intermetallic CaLaInSn (F4̄3m) | DFT-LDA | calculated band gap: 0.00 eV